DFT results

Al8W [I4/mmm, tetragonal], +2% biaxial strain in the (001) plane; rev-vdW-DF2; density of states within about 0.2 eV of the Fermi energy 0.474 states/eV per atom
Sc6In2CN [P4/mmm]; r2SCAN+rVV10; density of states within about 0.2 eV of the Fermi energy 0.366 states/eV per atom
AlTa3 [P4/mmm, tetragonal], on the lattice of V3Al; WC; density of states within about 0.2 eV of the Fermi energy 0.472 states/eV per atom; mean magnitude of the group velocity on the Fermi surface 5.280 10⁵ m/s
BiO6PtTl [P312, trigonal]; DFT (LDA); density of states within about 0.2 eV of the Fermi energy 0.189 states/eV per atom
Co3V [I4/mmm, tetragonal], on the lattice of VPd3; mBEEF (remark: doubtful: the run may have ended in a false, metastable or unconverged electronic or spin state); density of states within about 0.2 eV of the Fermi energy 1.092 states/eV per atom; mean magnitude of the group velocity on the Fermi surface 1.755 10⁵ m/s; degree of spin polarisation around EF 25.71 %; largest on-site spin moment 1.770 μ_B
PdScTi [P-62m, hexagonal], on the lattice of ScTiNi; BEEF-vdW; density of states within about 0.2 eV of the Fermi energy 0.856 states/eV per atom
Ni4Cu2InGa [I4/mmm]; rev-vdW-DF2; density of states within about 0.2 eV of the Fermi energy 0.328 states/eV per atom
La2MnNi3Si4 [P-4m2, tetragonal], on the lattice of La2Ni3MnGe4; hybrid DFT (HSE06); density of states within about 0.2 eV of the Fermi energy 0.397 states/eV per atom; largest on-site spin moment 4.214 μ_B
O2SbTi3 [P-3m1, trigonal], at 12 GPa; DFT (PBEsol); density of states within about 0.2 eV of the Fermi energy 0.773 states/eV per atom
Pt2NiSi3 [R3m], -3% biaxial strain in the (11-20) plane; revTPSS; density of states within about 0.2 eV of the Fermi energy 0.434 states/eV per atom
Cd2PbSe4Sn [Pmmm, orthorhombic]; DFT (LDA); density of states within about 0.2 eV of the Fermi energy 0.175 states/eV per atom
Al3Ni5 [Cmmm, orthorhombic]; vdW-DF-C09; density of states within about 0.2 eV of the Fermi energy 0.476 states/eV per atom